crystal, symmetry, functional, cell volume per atom [Å³/atom]
NaIn2S3, No. 164, r2SCAN+rVV10, 21.0